{"formula": "HfIr3Sc2", "sg": "No. 123", "xc": "PET-OMAD-S (machine-learned potential)", "remark": "without LO-TO splitting", "ω_max(Γ) [cm^-1]": 306}
{"formula": "GeO8SnZn4", "sg": "No. 119", "case": "Sb at the Zn position (SbZn), 1 in 8", "xc": "HSE", "theoretical largest spacing between adjacent energy levels near the Fermi level [eV]": 1.135, "theoretical HOMO-LUMO gap [eV]": 0.000}
{"formula": "CdHg2S3", "sg": "No. 5", "case": "neutral S vacancy (VS) (3-fold site), 24-atom cell, from the pure elements", "xc": "r2SCAN+SOC", "remark": "doubtful: it includes the strain energy of another functional's geometry", "formation energy [eV]": 1.56}
{"formula": "Ca3Cu4Sr (11-20)", "sg": "No. 156", "case": "10.4 Å film", "xc": "GGA-PBEsol", "work function [eV]": 3.06}
{"formula": "HgS2Zn", "sg": "No. 6", "case": "neutral S vacancy (VS) (site 5 of 6), 24-atom cell, from the pure elements", "xc": "HSE", "remark": "doubtful: it includes the strain energy of another functional's geometry", "formation energy [eV]": 1.43}
{"formula": "Cs2CaI4", "sg": "I4/mmm", "case": "Cl substituting for I (2-fold site), 1 in 20", "xc": "r2SCAN+D3(BJ)-ATM", "substitution energy E_sub [eV]": -0.63}
{"formula": "Br2CaHg", "sg": "No. 166", "xc": "GGA-PBEsol", "stiffness matrix element C44 [GPa]": -0.27}
{"formula": "Al3GaN3P", "sg": "No. 8", "case": "neutral Ga vacancy (VGa) (next to 4 N), 32-atom cell", "xc": "LDA", "remark": "doubtful: the moment doesn't fit the electron count, so bands are partly filled on this k-mesh", "total spin magnetic moment of the cell [Bohr magnetons]": 2, "largest on-site spin moment [Bohr magnetons]": 0.607}